Calculated properties

r²SCAN+rVV10//rev-vdW-DF2 predicts that CH₂CHCHCH₂* on Ru(0001) (remark: the same calculation in rev-vdW-DF2 missed its lab check) has a chemisorption or physisorption energy (negative if bound) of -2.91 eV and a ΔE_f [CH₄(g)/H₂(g) reference] of 2.44 eV.

ωB97M-V without VV10//ωB97X-D3(BJ) gives gaseous MoOBr4 (name: tetrabromooxomolybdenum) a dipole moment of 0.14 D.

r2SCAN meta-GGA predicts that an O atom (bonded to 1 In, 1 Ga and 1 Zn; 3.26 Å from the defect) at interstitial H (charge +1; as a hydroxyl; nearest metals Ga at 2.4 Å, Zn at 2.5 Å, Ga at 3.1 Å, In at 3.2 Å and Zn at 3.7 Å) in amorphous In-Ga-Zn oxide (In:Ga:Zn = 3:2:1) (remark: not checked against measurements; a learned potential made the glass; without the cell's charged background, about 0.2 eV higher per unit of positive charge; with the core hole its sign may differ) has an O 1s binding energy shift without final-state effects, relative to the O average in the defect-free film of -0.69 eV and a change in the atom's initial-state O 1s binding energy on introducing the defect of 0.04 eV.

r2SCAN meta-GGA predicts that the (2̄21) twin grain boundary in monoclinic HfO₂ (remark: from thin grains and few k-points, so it can be tenths of an eV off; may depend on the cell's size) has a position of the highest occupied level relative to the bulk valence band edge of -0.11 eV and a lowest unoccupied level relative to the bulk CBM of 0.07 eV.

r²SCAN-D4//ωB97X-D3(BJ) gives gaseous Ti(NH2) (name: amidotitanium) (remark: the doublet is spin-contaminated, so the true gap may differ much) a relative electronic energy of the doublet state (quartet = 0) of 0.42 eV.

transition-state theory on rev-vdW-DF2//r²SCAN+rVV10 predicts that the reaction HfCl4 → HfCl3* + Cl* at a full inhibitor layer of aniline (bound by aniline → C6H6N* + ½ H2; 4.5 per nm²), less one molecule per cell, on bare TiN(100) surface (1.78 nm² cell, gas at 10 Pa) (remark: not checked against measurements; from a constrained structure, not a true saddle; the top may be a constrained point on the way into the layer; with estimated vibrations) has an Arrhenius parameter E_a for the rate constant from the adsorbed state at 250 °C of 0.55 eV, a log10 of the first-order rate constant for reaction of the adsorbed species, in s⁻¹, at 250 °C of 8.2, a log10 of the back-reaction rate constant in s⁻¹ at 250 °C of -9.4 and a log10 of the reactive uptake coefficient at 250 °C of -4.7.

PBE0-D3(BJ)//ωB97X-D3(BJ) gives the gas-phase dissociative electron attachment e⁻ + NiCpH → NiCp⁻ + H (remark: not checked against measurements; a ground state's spin is unsure) a 0 K thermochemical limit for the reaction of 2.05 eV.

RPBE gives O at the Σ5 (001) twist GB in bcc Mo (one solute atom per 0.99 nm²) (remark: only its sign in r2SCAN was checked against measurements) a solute-induced change in the work of separation per solute atom in the Rice-Wang model, lowest-energy site on either fracture surface (negative = embrittling) of -1.40 eV.

r2SCAN meta-GGA gives an O atom (bonded to 4 In at 2.11 to 2.38 Å) in amorphous multicomponent oxide with In, Ga and Zn cations in a mole ratio of 5:1:3 (defect-free, quenched sample 2) (remark: such values missed their lab check; a learned potential made the glass) a C_Q (e²qQ/h) of ¹⁷O of 3.05 MHz and a quadrupolar asymmetry of 0.45.

LAK on r²SCAN geometries predicts that a Ga atom (neighbours O at 1.82, 1.86, 1.86 and 1.87 Å; nearest metal Ga at 3.11 Å; 4.95 Å from the defect) at an O vacancy holding one H (charge 0; as H on metal; the missing O was bonded to 3 Ga; nearest metals Ga at 1.1 Å, Ga at 1.8 Å, Ga at 3.0 Å, Ga at 3.5 Å and Ga at 3.7 Å) in amorphous Ga₂O₃ (remark: a learned potential made the glass; this form is never the stable one in HSE06) has a N_s↑ − N_s↓ in the atom's PAW sphere of 0.001 electrons, a p-projected spin density integrated over the atomic PAW sphere of 0.001 electrons and a d-orbital spin population in the atom's PAW sphere of 0.000 electrons.

scalar-relativistic r²SCAN predicts that an isolated pair of neutral Ar and Ni atoms (lowest electronic state found, spin-unrestricted) has a ⟨S²⟩ at 1.8 Å of 0.25, a ⟨S²⟩ at 2 Å of 2.01, a ⟨S²⟩ at 2.2 Å of 2.01, a ⟨S²⟩ at 2.4 Å of 2.01, a ⟨S²⟩ at 2.6 Å of 2.01 and a ⟨S²⟩ at 2.8 Å of 2.01.

RPBE predicts that an ordered alloy with Be substituting for 1 of 8 Al atoms in Al1 N1 [P6₃mc] (wurtzite structure, neutral Al7BeN8 cell of symmetry P3m1, in tension along [0001], other stresses relaxed) has a true tensile stress σ at ε = 1% of 1.99 GPa, a true tensile stress σ at ε = 2.5% of 5.24 GPa, a true tensile stress σ at ε = 5% of 12.0 GPa, a true tensile stress σ at ε = 7.5% of 19.6 GPa, a true tensile stress σ at ε = 8.8% of 23.1 GPa and a true tensile stress σ at ε = 10% of 26.4 GPa.

r2SCAN meta-GGA predicts that an O atom (bonded to 1 In, 1 Ga and 2 Zn; to 1 In, 1 Ga and 1 Zn without the defect; 3.40 Å from the defect) at interstitial H (charge +1; as a hydroxyl; nearest metals In at 2.7 Å, Zn at 2.8 Å, In at 2.8 Å, In at 3.1 Å and In at 3.1 Å) in a-InGaZnO₄ (cooling rate 270 K/ps) (remark: not checked against measurements; a learned potential made the glass; includes a lasting rearrangement of the glass; without the cell's charged background, about 0.2 eV higher per unit of positive charge; with the core hole its sign may differ) has an O 1s binding energy shift without final-state effects, relative to the O average in the defect-free film of -0.02 eV and a change in the atom's initial-state O 1s binding energy on introducing the defect of 0.00 eV.

HSE06-D3//r²SCAN+rVV10 gives NF3 adsorbed on amorphous SiO2 with 4.1 OH per nm² (coverage 0.69 per nm², reacted: split into NOF (with O from the surface, unbound) and 2 × F (on Si), 2 F-N bonds opened) (remark: the same calculation in r2SCAN+rVV10 missed its lab check; one small patch, and a learned potential made the glass; the surface is metastable, as it has a lower form; other products may be lower) an adsorption energy of the reacted state relative to the gas-phase molecule (negative if exothermic) of -4.36 eV.

r²SCAN+rVV10 predicts that a free-standing (111) slab of polar orthorhombic (Pca21) ZrO₂ with 5 cation layers (polar axis c, at +3% biaxial strain, with 1 × (OH⁻ added on the positive face and H⁺ added on the negative face) per 49 Å² cell) (remark: not checked against measurements) has a mean distance from OH to its 2 neighboring cations at the surface with positive polarization charge of 2.23 angstrom and an average QTAIM charge of OH with 2 cation neighbors at the surface with positive polarization charge of -0.69 e.

HSE06 hybrid DFT predicts that O adatom on free-standing monolayer h-BN (remark: not checked against measurements) has a binding energy of the free neutral atom to the sheet (positive if bound) of 1.38 eV.

DFT-LDA predicts that bilayer 3R-WSe₂ with stacking sequence AbA-BcB from bottom to top (sites lettered from the bottom, anions in capitals, in an applied vertical field D/ε0, positive upward, atoms held fixed, steps are vacuum above minus below, without the applied field's own drop) (remark: not checked against measurements) has an electrostatic potential jump at a displacement field of 2 V/nm of 2178.4 mV.

transition-state theory on rev-vdW-DF2//r²SCAN+rVV10 (no better than guessing on published processes) gives the initial uptake of (2,4-dimethylpentadienyl)(ethylcyclopentadienyl)ruthenium after the inhibitor acetylacetone (enol) (100 Pa; a full layer wherever it stays) on bare TiN(100) surface versus an amorphous SiO₂ surface with 4.1 OH per nm² (precursor at 10 Pa) (remark: this method missed its lab check on sticking probabilities; first steps on ideal surfaces, not a film's selectivity; one patch of a glass that a learned potential made; the limits are for a further step that takes 1 s or no time; the slab has a lower form; this approach missed its lab check on selectivity; uptake on SiO2 is rough; uptake on TiN(100) is rough) a lower limit of log10 of the uptake rate on TiN(100) over that on SiO₂ at 150 °C of -67.5 and an upper estimate of the log10 relative uptake rate, TiN (100) versus SiO₂, at 150 °C of -58.1.

B3LYP-D4/C-PCM gives the aqueous cleavage of the Si-O bond of Si(OH)2-O in the ring Si(OH)2O(Si(OH)2O)3 (a cluster model of SiO2) by water (3 further explicit waters, in pure water, associative path) (remark: this method missed its lab check) a Gibbs free energy increase at 25 °C between the two points that define the ωB97M-V barrier of 104.5 kJ mol⁻¹.

PBE0-D3(BJ) predicts that the gas-phase reaction [GeH2]2 → 2 GeH2 (remark: not checked against measurements) has a ΔH_diss at 298 K of 197.6 kJ mol⁻¹ and a molar reaction entropy Δ_rS_m at 298 K and 1 bar of 148 J/(mol K).

harmonic transition-state theory on rev-vdW-DF2 predicts that the dissociation of adsorbed SiCl₃ into adsorbed SiCl₂ and adsorbed Cl on the Ru/Si-terminated (110) surface of CsCl-type RuSi (remark: this method missed its lab check on barriers; the saddle is mainly another motion than the bond's breaking) has a lg(k_fwd/s⁻¹) at 200 °C of 4.7, a lg(k_fwd/s⁻¹) at 300 °C of 6.2, a lg(k_fwd/s⁻¹) at 400 °C of 7.2 and a 300 °C reverse rate constant per site at unit coverages, log10(k/s⁻¹) of 8.7.

PBE0-D3(BJ) on r²SCAN+rVV10 geometries gives one triplet O2 molecule in C₉₆H₅₄ model of a-C:H at 36 at% H (at one cell's lowest site, centred 2.33 Å from the nearest atom of the undisturbed glass, closest contact O to H 2.41 Å) (remark: not checked against measurements; the glass is a bond-switching model; the search can miss sites where the gas takes an electron or reacts) a solution energy (relative to the free gas, negative if bound) of -0.07 eV.

rev-vdW-DF2 gives one magnesium atom incorporated on the aluminum sublattice of Al₃Sc at 2.5 Å below the Al/Sc-terminated (111) face (remark: this method missed its lab check on pure metals) a ΔE_sub (Mg from Mg(s), Al to Al(s)) of 0.65 eV and a segregation energy relative to the equivalent site 4.9 Å below the surface (negative if this site is favored) of 0.07 eV.

LAK gives O on N's site in a stack of monoclinic HfO2(001) between TaN(001) electrodes (in the electrode's outer plane at interface 1, at a site bonded to 5 Ta, 7.5×10¹³ per cm²) (remark: one site in one model; only its sign was checked against measurements) a change in n-type Schottky barrier height, ΔSBH_n (positive with rising EWF) of -0.03 eV.